{"formula": "self-trapped holes (a peroxide at charge +2) in amorphous In-Ga-Zn oxide (In:Ga:Zn = 1:1:2)", "case": "on atoms within a few Å of an O site at the top of the valence band, originally bonded to Zn at 1.93 Å, Zn at 1.97 Å, Zn at 1.98 Å, Zn at 2.04 Å, Fermi level at the conduction band minimum, against the perfect film", "xc": "r²SCAN", "remark": "a learned potential made the glass; not checked against measurements, and a related check on crystals missed; one site in one model; the holes would rather be in the valence band", "defect formation energy, q = +2 [eV]": 3.05}
{"formula": "SiCl on Si-precovered Mo(110) (16.9 Si/nm²)", "case": "1.12 nm² cell", "xc": "r2SCAN+rVV10//rev-vdW-DF2", "remark": "the same calculation in rev-vdW-DF2 missed its lab check on clean surfaces; the surface itself rearranges", "reaction energy to form it from the gases SiH₄, HCl and H₂ [eV]": -0.97}
{"formula": "RuI adsorption on Ru/Si-terminated CsCl-type RuSi(110)", "xc": "r2SCAN+rVV10//rev-vdW-DF2", "remark": "the same calculation in rev-vdW-DF2 missed its lab check", "formation energy referenced to solid Ru and gas-phase HI and H₂ [eV]": -0.38}
{"formula": "cyclo[CH2CH2CH2CHCHCH] adsorbed on Si-terminated C49-TiSi2(021) (axes a < c < b)", "xc": "RPBE//rev-vdW-DF2", "remark": "the same calculation in rev-vdW-DF2 missed its lab check; the surface itself rearranges", "reaction energy of formation from gaseous CH₄ and gaseous H₂ [eV]": 6.88}
{"formula": "c-[C(C(C)(CH))CHCHCCHCH] adsorbed on Ru(10-11)", "xc": "rev-vdW-DF2", "remark": "this method missed its lab check", "reaction energy of formation from gaseous CH₄ and gaseous H₂ [eV]": 8.02}
{"formula": "adsorbed CH₃N(CH₂)CH₂CHN(CH₂)CH₃ on Co/Si-terminated CoSi(100)", "xc": "r2SCAN+rVV10//rev-vdW-DF2", "remark": "the same calculation in rev-vdW-DF2 missed its lab check; the slab's lower magnetic state isn't used", "reaction energy to form it from the gases CH₄, NH₃ and H₂ [eV]": 5.82}
{"formula": "O-site F dopant in a-In₂O₃", "case": "mean over sites, Fermi level at the conduction band minimum, against ½F2 and ½O2", "xc": "HSE06", "remark": "a learned potential made the glass; not checked against measurements; the sites that gave a value needn't be typical; some sites trap no further electrons; some of its traps are shallow in r2SCAN, and may ionise in a larger cell", "defect formation energy, q = -1 [eV]": 0.93}
{"formula": "CH₃N(CH₂)NH₂ bound to the (001) face of β-Mo₂N terminated by both molybdenum and nitrogen", "xc": "RPBE//rev-vdW-DF2", "remark": "the same calculation in rev-vdW-DF2 missed its lab check", "reaction energy to form it from the gases CH₄, NH₃ and H₂ [eV]": 3.37}